First-principles data

r²SCAN predicts that Mg2Hg3ZnS6 in P3m1 (at 1 GPa) has an electron effective mass of 0.14 electron masses. r2SCAN+rVV10 gives C10H14O4Pt in P-1 (at 3 GPa) an electron effective mass of 1.73 electron masses. PBEsol predicts that CdCaOS in P6₃mc, no. 186 (uniaxial strain ∥ [0001]: +1.5%, transverse dimensions constant) has an electron effective mass of 0.25 electron masses. PBEsol gives AgRuF₆ in R3̄, no. 148 (uniaxial strain ∥ [0001]: +2.4%, transverse dimensions constant) (remark: doubtful) an electron effective mass of 1.54 electron masses. r2SCAN-L predicts that GeS2 in P41212 has an electron effective mass of 0.69 electron masses. r²SCAN predicts that In₂Sc₂Al₃N₇ in I4/mmm, no. 139 (biaxial ε∥ = -1.5%, (001) plane) has an electron effective mass of 0.32 electron masses. M11-L predicts that VLiSe₂ in R3m, no. 160 (biaxial ε∥ = +0.75%, (0001) plane) (remark: doubtful: the gap is so narrow that the bands may be inverted) has an electron effective mass of 0.94 electron masses. PBEsol+D3(BJ) gives InS in Pnnm, no. 58 (+1.5% axial strain in the [001] direction) (remark: doubtful) an electron effective mass of 0.45 electron masses. As measured, unstrained InS (orthorhombic, Pnnm) has an electron mass of 0.4 m_e. HSE06 predicts that Cd₃Be₂S₄Te in R3m, no. 160 has an electron effective mass of 0.22 electron masses. WC gives AgScSeTe in R3m (remark: doubtful: the gap is so narrow that the bands may be inverted) an electron effective mass of 1.28 electron masses. r²SCAN gives Ta₂SrBa₃O₉ in P6₃/m, no. 176 an electron effective mass of 1.43 electron masses. r²SCAN predicts that In₂Ca₂SrAs₄ in P1̄, no. 2 (ordered variant in P1̄) has an electron effective mass of 0.33 electron masses. LDA gives C₉H₉ClN₂O₂ in P1̄, no. 2 (biaxial ε∥ = +0.8%, (001) plane) (remark: doubtful) an electron effective mass of 2.74 electron masses. PBEsol gives Bi₃Sr₄Li₄Sb in I4mm, no. 107 (remark: doubtful) an electron effective mass of 0.15 electron masses. LDA predicts that ordered Hf₀.₅Zr₀.₅S₁.₂₅Se₀.₇₅ in Pm, no. 6 (+4.5% shear, axes [100] and [010]) (remark: doubtful: the gap is so narrow that the bands may be inverted) has an electron effective mass of 0.40 electron masses. PBEsol predicts that Li2SrGeSe4 in I-42m (at 2 GPa) has an electron effective mass of 0.35 electron masses. MS2 predicts that h-BN in P63/mmc has an electron effective mass of 0.53 electron masses. PBEsol predicts that alpha-WO₃ in P4/ncc, no. 130 (-1.5% axial strain in the [001] direction) (remark: doubtful: the cell's symmetry or starting geometry may have kept it from a lower structure) has an electron effective mass of 0.24 electron masses. As measured, unstrained WO3 (P21/c) has an electron mass of 0.9 m_e (298 K, approximate value). WC gives Mg2Hg3Se5 in I-4m2 an electron effective mass of 0.05 electron masses. r2SCAN+D3(BJ)-ATM predicts that C₈H₂₀Cl₄Se₂Sn in P2₁/c, no. 14 (P = 2 GPa) has an electron effective mass of 1.95 electron masses. r2SCAN+D3(BJ) gives C₁₂H₁₂N₂Te₂ in P1̄, no. 2 (P = 8 GPa) an electron effective mass of 0.65 electron masses. rVV10 predicts that Ge₂Sn₃ZnO₆ in P4mm, no. 99 has an electron effective mass of 0.68 electron masses. PBEsol gives Al₆SbAs₅ in R3, no. 146 an electron effective mass of 0.14 electron masses. r²SCAN predicts that Tl₃SeO₄F in I4/mcm, no. 140 (+2.4% axial strain in the [001] direction) has an electron effective mass of 0.50 electron masses.